Computed values

TaW4 [I4/m, tetragonal] by r²SCAN → σ_abs/V for a small spherical nanoparticle in water at λ = 400–700 nm 12 μm²/μm³, σ_abs/V for a small spherical nanoparticle in water at λ = 700–1350 nm 4.5 μm²/μm³
In3TeSe3 [R-3, rhombohedral] by r2SCAN+rVV10 → σ_abs/V for a small spherical nanoparticle in water at λ = 400–700 nm 10 μm²/μm³, σ_abs/V for a small spherical nanoparticle in water at λ = 700–1350 nm 8.2 μm²/μm³
SrPd3B [Pm-3m, cubic] by r²SCAN → σ_abs/V for a small spherical nanoparticle in water at λ = 400–700 nm 24 μm²/μm³, σ_abs/V for a small spherical nanoparticle in water at λ = 700–1350 nm 8.3 μm²/μm³
TaNb6Mo [Cmmm, orthorhombic] by r²SCAN → σ_abs/V for a small spherical nanoparticle in water at λ = 400–700 nm 12 μm²/μm³, σ_abs/V for a small spherical nanoparticle in water at λ = 700–1350 nm 4.6 μm²/μm³
AgGa4Al5 [C2/m, monoclinic] by r²SCAN → σ_abs/V for a small spherical nanoparticle in water at λ = 400–700 nm 2.8 μm²/μm³, σ_abs/V for a small spherical nanoparticle in water at λ = 700–1350 nm 0.72 μm²/μm³
La7Co2In3 [Cmmm, orthorhombic] by r²SCAN → σ_abs/V for a small spherical nanoparticle in water at λ = 400–700 nm 17 μm²/μm³, σ_abs/V for a small spherical nanoparticle in water at λ = 700–1350 nm 5.0 μm²/μm³
Sc2Zn5Ga [Cmcm, orthorhombic] by r²SCAN → σ_abs/V for a small spherical nanoparticle in water at λ = 400–700 nm 19 μm²/μm³, σ_abs/V for a small spherical nanoparticle in water at λ = 700–1350 nm 4.9 μm²/μm³
NiAg2Zn3 [Cmmm, orthorhombic] by r²SCAN → σ_abs/V for a small spherical nanoparticle in water at λ = 400–700 nm 23 μm²/μm³, σ_abs/V for a small spherical nanoparticle in water at λ = 700–1350 nm 3.0 μm²/μm³
Ca2LaGeN [P4/mmm, tetragonal] by r²SCAN → σ_abs/V for a small spherical nanoparticle in water at λ = 400–700 nm 10 μm²/μm³, σ_abs/V for a small spherical nanoparticle in water at λ = 700–1350 nm 4.5 μm²/μm³
La6ScAg5 [Cmmm, orthorhombic] by r²SCAN → σ_abs/V for a small spherical nanoparticle in water at λ = 400–700 nm 25 μm²/μm³, σ_abs/V for a small spherical nanoparticle in water at λ = 700–1350 nm 5.7 μm²/μm³
EuZrSe3 [Pnma, orthorhombic] by r²SCAN → σ_abs/V for a small spherical nanoparticle in water at λ = 400–700 nm 7.0 μm²/μm³, σ_abs/V for a small spherical nanoparticle in water at λ = 700–1350 nm 2.3 μm²/μm³
Th8In [I4/mmm, tetragonal] by r²SCAN → σ_abs/V for a small spherical nanoparticle in water at λ = 400–700 nm 8.1 μm²/μm³, σ_abs/V for a small spherical nanoparticle in water at λ = 700–1350 nm 2.1 μm²/μm³
Sn4AsTe7 [P-3m1, trigonal] by r2SCAN+rVV10 → σ_abs/V for a small spherical nanoparticle in water at λ = 400–700 nm 11 μm²/μm³, σ_abs/V for a small spherical nanoparticle in water at λ = 700–1350 nm 3.9 μm²/μm³
Sc2MgH2 [I4/mmm, tetragonal] by r²SCAN → σ_abs/V for a small spherical nanoparticle in water at λ = 400–700 nm 27 μm²/μm³, σ_abs/V for a small spherical nanoparticle in water at λ = 700–1350 nm 5.4 μm²/μm³
Mn2CoAu [P4/mmm, tetragonal] by r²SCAN → σ_abs/V for a small spherical nanoparticle in water at λ = 400–700 nm 14 μm²/μm³, σ_abs/V for a small spherical nanoparticle in water at λ = 700–1350 nm 5.5 μm²/μm³
NpNiSi3 [I4mm, tetragonal] by r²SCAN → σ_abs/V for a small spherical nanoparticle in water at λ = 400–700 nm 11 μm²/μm³, σ_abs/V for a small spherical nanoparticle in water at λ = 700–1350 nm 4.5 μm²/μm³
AgAu [Pmmn] by r²SCAN → σ_abs/V for a small spherical nanoparticle in water at λ = 400–700 nm 36 μm²/μm³, σ_abs/V for a small spherical nanoparticle in water at λ = 700–1350 nm 1.2 μm²/μm³
ScRh2Sb [I4/mmm, tetragonal] by r²SCAN → σ_abs/V for a small spherical nanoparticle in water at λ = 400–700 nm 12 μm²/μm³, σ_abs/V for a small spherical nanoparticle in water at λ = 700–1350 nm 2.9 μm²/μm³
ScTiCuGa [F-43m] by r²SCAN → σ_abs/V for a small spherical nanoparticle in water at λ = 400–700 nm 17 μm²/μm³, σ_abs/V for a small spherical nanoparticle in water at λ = 700–1350 nm 5.9 μm²/μm³
Hf6Rh7Al16 [Fm-3m, cubic] by r²SCAN → σ_abs/V for a small spherical nanoparticle in water at λ = 400–700 nm 13 μm²/μm³, σ_abs/V for a small spherical nanoparticle in water at λ = 700–1350 nm 7.1 μm²/μm³
Sr3Ag4Sn4 [Immm, orthorhombic] by r²SCAN → σ_abs/V for a small spherical nanoparticle in water at λ = 400–700 nm 28 μm²/μm³, σ_abs/V for a small spherical nanoparticle in water at λ = 700–1350 nm 6.6 μm²/μm³
Sc2TaN3 [Pnma, orthorhombic] by r²SCAN → σ_abs/V for a small spherical nanoparticle in water at λ = 400–700 nm 48 μm²/μm³, σ_abs/V for a small spherical nanoparticle in water at λ = 700–1350 nm 2.7 μm²/μm³
TiCuSi [Pnma] by r²SCAN → σ_abs/V for a small spherical nanoparticle in water at λ = 400–700 nm 14 μm²/μm³, σ_abs/V for a small spherical nanoparticle in water at λ = 700–1350 nm 4.6 μm²/μm³
Sr2Ru2Ga3 [C2/m, monoclinic] by r²SCAN → σ_abs/V for a small spherical nanoparticle in water at λ = 400–700 nm 21 μm²/μm³, σ_abs/V for a small spherical nanoparticle in water at λ = 700–1350 nm 5.9 μm²/μm³